First-principles data

Task: estimate the PET-MAD, on structures that it relaxed and DFT didn't result for the (1 0 1) surface plane of Sc₂Pt₃Si₅ in Ibam, no. 72 (remark: on (101), S next to Sc and Si, H to Pt and Sc).
Answer: energy of H2S's fragments side by side by a learned potential, which relaxed the structures -1.48 eV